r²SCAN+U gives monoclinic YMn2AlO2(BO3)2 (Pc, no. 7) a stiffness matrix element C44 of 84.4 GPa, a stiffness matrix element C55 of 43.1 GPa, a stiffness matrix element C66 of 39.3 GPa, a stiffness matrix element C15 of -2.2 GPa, a stiffness matrix element C25 of -1.8 GPa and a stiffness matrix element C35 of -17.9 GPa.
r2SCAN meta-GGA gives hexagonal scandium indium aluminum nitride Sc4InAlN2 (P-6m2, no. 187) a mean Bader charge on scandium atoms of 1.59 e, a mean Bader charge on indium atoms of -1.14 e, a mean Bader charge on aluminum atoms of -1.21 e and a mean Bader charge on nitrogen atoms of -2.00 e.
r2SCAN meta-GGA predicts that foordite (SnNb2O6) has a K/μ of 1.90, a longitudinal sound velocity of 5.79 km/s, a transverse sound velocity of 3.22 km/s, an average sound velocity of 3.59 km/s, a Debye characteristic temperature of 454 K and a minimum lattice thermal conductivity of 1.2 W/m-K.
r²SCAN+rVV10 gives C13H15F3N2OS (P21) a mh* normal to the bc plane of 9.7 m_0 and a b-axis hole effective mass of 12 m_0.
r²SCAN+rVV10 gives trigonal cesium gallium zirconium bromide CsGaZrBr6 (P-31c, no. 163) a valence-band separation Ev1 − Ev2 of 0.00 eV.
r²SCAN+rVV10 shifted to the HSE06 gap gives triclinic CuC10N4H4S4Cl2 (P-1, no. 2) a n (λ = 589 nm, E at 21° to a) of 1.71, a n(589 nm) at 49° from the b axis of 2.14 and a n(589 nm) at 43° from the b axis of 3.00.
r2SCAN meta-GGA gives tetragonal lithium calcium tantalum oxide Li2Ca2Ta3O10 (I4/mmm, no. 139) a λ_dip (reflectance) of 640 nm and a reflectance at the local minimum of the reflection spectrum of 4 %.
r2SCAN meta-GGA predicts that tetragonal Sc5Mg2Pd2Pt intermetallic (P4/mbm, no. 127) has an imaginary part of the interband dielectric function at 0.5 eV of 83, an imaginary part of the interband dielectric function at 0.75 eV of 52, an imaginary part of the interband dielectric function at 1 eV of 33, an imaginary part of the interband dielectric function at 1.25 eV of 25, an imaginary part of the interband dielectric function at 1.5 eV of 22 and an imaginary part of the interband dielectric function at 2 eV of 18.
r2SCAN meta-GGA predicts that La4Y3Mg (P4/mmm) has a saturation magnetic polarisation Js of 0.054 T and an electron spin polarisation at εF of 22 %.
r²SCAN+rVV10 shifted to the HSE06 gap predicts that orthorhombic AlPoCl (Pnnm, no. 58) has a n∞ of 2.37, an optical dielectric constant of 5.60, an index of refraction at 589 nm of 2.53, a long-wavelength birefringence of 0.276, a birefringence Δn at 589 nm of 0.401 and an Abbe number of 10.
r²SCAN+rVV10 predicts that orthorhombic K3In2Bi2 intermetallic (Immm, no. 71) has a cell volume per atom of 38.9 A^3/atom.
r2SCAN meta-GGA predicts that monoclinic strontium palladium indium silicide Sr2Pd6InSi (C2/m, no. 12) has a magnitude of CQ(In) of 482 MHz, a position of the highest-frequency peak in the indium NQR spectrum of 80.1 MHz, a principal component of the electric field gradient at the silicon site of -4.75 ×10²¹ V/m² and an EFG asymmetry (Si) of 0.09.